First-principles data

r2SCAN+rVV10 run on low-cristobalite SiO2(101) (single-silanol coverage: 4.9 nm⁻²), loss peak (mostly the O-H stretch of hydrogen-bonded OH bonded to Si; the lower in wavenumber of 2 such) in the infrared difference spectrum (after less before, reacting groups only, field normal to the surface, 20 cm-1 line width) of the step In-O-H* + HfCl4 → In-O-HfCl3* + HCl (earlier: InMe3 binds at O-H and loses Me as CH4, then H2O replaces the grafted group's Me with OH, releasing CH4 (twice)), A_cell = 1.6 nm² (remark: not checked against measurements; the product may have lower forms) finished: magnitude of the negative IR difference peak per cell, as the intensity of one line of equal height = 170 km/mol
BEEF-vdW on rescaled rev-vdW-DF2 geometries run on substitutional Rh at a lattice site 2.3 Å below the stepped Mo(321) surface (remark: the same calculation in rev-vdW-DF2 missed its lab check on pure metals) finished: E_sub (Rh replacing Mo, solid Rh and Mo as references) = 0.82 eV, energy change on moving the impurity to this site from an equivalent site 4.0 Å below the surface = 0.35 eV
harmonic transition-state theory on r2SCAN+rVV10//rev-vdW-DF2 run on reaction Rh(Cp)* → Rh(cyclo[CCHCHCHCH])* + H* on Al/Rh-terminated RhAl(110) precovered with 2.0 Al(CH3) per nm², lateral cell area: 1.01 nm² (remark: the same calculation in rev-vdW-DF2 missed its lab check on clean surfaces' barriers; an adsorbed state may be short-lived) finished: 300 °C reverse rate constant per site at unit coverages, log10(k/s⁻¹) = 7.3
optB88-vdW on rev-vdW-DF2 geometries run on (001) face of bare monoclinic HfO2, ordered monolayer of the alcohol C10H5F17O (R-OH → RO* + H*, R = 1H,1H,2H,2H-perfluorodecyl, H* on a surface anion), molecules packed at 1.9 per nm², 1 to a cell (remark: not checked against measurements; the surface may rebuild to a lower form; the reference surface relaxed to a lower form) finished: monolayer formation energy per molecule from the uncoated substrate and the vapor (negative values favorable) = -3.57 eV
r²SCAN run on amorphous mixed oxide of indium, gallium and zinc in the atomic proportions 2:3:1, 12 O atoms (those within 4 Å of the defect) at an O vacancy (charge +2; the missing O was bonded to 2 Ga and 1 Zn; nearest metals Ga at 2.0 Å, Zn at 2.1 Å, Zn at 2.7 Å, Ga at 3.2 Å and Ga at 3.2 Å) (remark: not checked against measurements; a learned potential made the glass; includes a lasting rearrangement of the glass; without the cell's charged background, about 0.2 eV higher per unit of positive charge) finished: initial-state contribution to the mean oxygen 1s binding-energy shift from the same atoms in the absence of the defect = 0.41 eV
r²SCAN run on a-In-Ga-O (cation ratio In:Ga = 1:2), Ga atom (bonded to 5 O; 3.69 Å from the defect) at interstitial H (charge +1; as a hydroxyl; nearest metals Ga at 2.5 Å, Ga at 2.7 Å, Ga at 2.7 Å, In at 2.7 Å and Ga at 3.3 Å) (remark: not checked against measurements; a learned potential made the glass; without the cell's charged background, about 0.2 eV higher per unit of positive charge; with the core hole its sign may differ) finished: initial-state Ga 1s binding energy relative to the average for gallium in the defect-free film = 0.09 eV, initial-state chemical shift of the Ga 1s XPS binding energy from the same atom's defect-free value = 0.13 eV
RPBE run on CO on an otherwise clean Au(111) surface, molecular adsorption, coverage 0.86 nm⁻² (remark: the same calculation in r2SCAN+rVV10 missed its lab check; the real surface's reconstruction is left out) finished: adsorption energy (negative if bound) = -0.08 eV
r²SCAN run on amorphous mixed oxide of indium, gallium and zinc in the atomic proportions 10:1:1, 60 In atoms, quenched sample no. 7, free of defects (remark: such values missed their lab check, which had only other elements; a learned potential made the glass) finished: mean absolute ¹¹⁵In NQCC (C_Q) over all In nuclei = 213 MHz, average absolute ¹¹⁵In NQCC (C_Q) across the 31 sites bonded to 5 O atoms = 217 MHz, average absolute ¹¹⁵In NQCC (C_Q) across the 29 sites bonded to 6 O atoms = 209 MHz
DD-PBE0 on HSE06 geometries run on α-Al2O3 (space group R-3c), C–Zn complex (C_Al–Zn_Al), charge +1, spin 1/2, about C1 symmetry, nucleus: Al with 6 O at 1.86 to 1.96 Å, 1.91 Å from the atom with the most spin (remark: the isotropic part lacks core polarization) finished: ²⁷Al isotropic hyperfine coupling constant = -16.3 MHz, b(²⁷Al) = (A_∥ − A_iso)/2 = 1.15 MHz
RPBE run on fcc Rh Σ11 (113)[1-10] symmetric tilt grain boundary containing Pd solute, one impurity atom per 0.84 nm² (remark: the same calculation in r2SCAN missed its lab check) finished: segregation energy at the most stable site, relative to a substitutional site in bulk Rh (negative = favorable segregation) = -0.16 eV
PBEsol + Kubo-Greenwood run on WC (space group P-6m2), randomly placed Cu atoms on W sites, 2.9 per 100 lattice sites, or 6% of the W sites, atoms at rest, averaged over directions finished: ρ_res = 264 μΩ-cm, residual electrical resistivity normalized by defect concentration = 90 μΩ cm per % of sites
RPBE//r2SCAN+rVV10 run on Si0.5Ge0.5(100)-p(2×2) buckled dimers + 1.6 O/nm² (adsorbed on the bare surface), A = 1.23 nm² per surface cell (remark: a rebuilt layer, which a real surface needn't reach; one random arrangement of the alloy; r2SCAN+rVV10 missed its lab check on level shifts) finished: surface-modification-induced change in vacuum level relative to the electrostatic potential at the slab center = 0.16 eV
harmonic transition-state theory on optB88-vdW//rev-vdW-DF2 run on reaction Ti(CH3CH(CH3)O)4* → Ti(CH3CH(CH2)O)(CH3CH(CH3)O)3* + H* on Si/Ti-terminated Ti5Si3(0001) (remark: the same calculation in rev-vdW-DF2 missed its lab check on barriers; the program warned about an electronic state) finished: log10 of the rate constant of the forward reaction in s⁻¹ at 200 °C = 4.9, log10 of the rate constant of the forward reaction in s⁻¹ at 300 °C = 6.2, log10 of the rate constant of the forward reaction in s⁻¹ at 400 °C = 7.2, 300 °C reverse rate constant per site at unit coverages, log10(k/s⁻¹) = -4.8, log10 of the reactive sticking coefficient at 300 °C = 0.0
HSE06 on r2SCAN geometries run on a-In-Ga-O (cation ratio In:Ga = 2:1), O atom (bonded to 3 In and 1 Ga; 2.83 Å from the defect) at an O vacancy (charge 0; the missing O was bonded to 2 In and 1 Ga; nearest metals Ga at 1.7 Å, In at 1.9 Å, In at 2.4 Å, In at 3.0 Å and Ga at 3.1 Å) (remark: such values missed their lab check; a learned potential made the glass) finished: NQCC C_Q for ¹⁷O = 3.55 MHz
HSE06 on r2SCAN+rVV10 geometries run on polar orthorhombic (Pca21) ZrO2 with Si on 3.12% of the cation sites and Ce on 3.12% of the cation sites, zero external stress, single Zr30SiCeO64 SQS cell, lowest-lying free (unconstrained) switching path found, 32-f.u. cell finished: calculated bandgap energy (at the transition state) = 4.03 eV
r²SCAN run on a-InGaZnO4 at a low density of 5.53 g/cm³, O atom (bonded to 1 In, 1 Ga and 2 Zn; 3.37 Å from the defect) at two interstitial H from a split H2 (charge 0; as one H on metal and a hydroxyl; the metals nearest to either H are Zn at 1.6 Å, Ga at 2.4 Å, Zn at 2.5 Å, Ga at 2.6 Å and Zn at 2.7 Å) (remark: not checked against measurements; a learned potential made the glass; with the core hole its sign may differ) finished: initial-state O 1s binding energy relative to the average for oxygen in the defect-free film = 0.11 eV, initial-state chemical shift of the O 1s XPS binding energy from the same atom's defect-free value = -0.08 eV
r2SCAN+rVV10 run on Cu5 supported on H-capped Si(111), with a single H atom per top-layer Si atom, lowest-energy isomer identified, without surface reaction (remark: this method missed its lab check; includes a change of depth between the clusters; a larger cell may hold a lower, longer shape; rests on an intact structure that is metastable against reacting with the surface) finished: reaction energy for dissociation into adsorbed fragments of 3 and 2 atoms = 1.86 eV
r2SCAN on HSE06 geometries run on α-quartz GeO2, Hf–Hf complex (Hf_Ge–Hf_Ge), charge +1, spin 1/2, about C1 symmetry, nucleus: O with 1 Ge at 1.73 Å and 1 Hf at 1.92 Å, 2.68 Å from the atom with the most spin (remark: a lower, rearranged state exists; in a test radical the isotropic part was over 25% off the all-electron value) finished: isotropic ¹⁷O hyperfine constant A_iso = -5.45 MHz, electron–nuclear dipolar coupling constant T for ¹⁷O (A∥ = A_iso + 2T) = -8.51 MHz
r²SCAN run on Zn2SnO4 (space group P4_122), B substitutional on Sn finished: d_min(B–O), q = +2 = 1.46 Å, off-center distance of the B dopant, charge state +2 = 0.72 Å, d_min(B–O), q = 0 = 1.39 Å, off-center distance of the B dopant, charge state 0 = 1.09 Å, d_min(B–O), q = -1 = 1.38 Å, off-center distance of the B dopant, charge state -1 = 1.07 Å
PBEsol on HSE06 geometries run on wurtzite AlN (space group P63mc), Mg on Al's site next to a vacancy of N, charge -1, spin 1/2, about Cs symmetry, nucleus: Al with 4 N at 1.88 to 1.89 Å, 3.04 Å from the atom with the most spin (remark: the sign means little, as η is near 1) finished: aluminum-27 nuclear quadrupole coupling eQV_zz/h = -0.82 MHz
rev-vdW-DF2 run on reaction Hf(N(CH3)2)Cp(NH)* → Hf(HN(CH3)2)CpN* on Hf/N-terminated HfN(100) finished: breaking N-H bond distance at the TS = 1.26 Å, length of the forming N-H bond in the transition state = 1.36 Å, magnitude of the TS imaginary frequency with the slab atoms held fixed = 1227 cm⁻¹, net QTAIM charge on the adsorbate in the transition state = -0.66 e, ΔE_ZPE‡ for the forward reaction = -0.13 eV
optB88-vdW//rev-vdW-DF2 run on the reaction Si3H8* → SiH3SiH2SiH2* + H* on Ni/Si-terminated NiSi(111) precovered with 1.9 (EtCp) per nm², 1.54 nm² cell (remark: the same calculation in rev-vdW-DF2 missed its lab check on clean surfaces' barriers; a lower path, on which other bonds change too, may exist; the clean surface's value is doubtful; the clean surface's cell may differ in width) finished: difference in gas-referenced transition-state energy between the covered and clean surfaces (covered − clean) = 0.64 eV
r²SCAN run on NiAl (space group Pm-3m), decohesion at a (110) layer of aluminum atoms substituting for nickel, 2.16 Al per nm² or 1 per 4 primitive cells of the plane, neutral cell, cut between atomic planes 2.02 Å apart, with Ni and Al outermost on both sides, with Al on the relaxed surface after cleaving finished: Bader charge on Al = 0.44 e, shortest aluminum-nickel distance = 2.612 Å, vertical position of Al with respect to the outermost host atom (positive outward) = 0.25 Å
DD-PBE0 on HSE06 geometries run on wurtzite GaN (space group P63mc), Mn on Ga's site next to a vacancy of Ga, charge -3, spin 2, about Cs symmetry, nucleus: Ga with 4 N at 1.92 to 1.96 Å, 3.24 Å from the atom with the most spin, mean of 2 alike (remark: may be spin-contaminated) finished: ⁶⁹Ga quadrupolar coupling constant C_Q = -10.4 MHz, Voronoi spin population of the atom = 0.008 electrons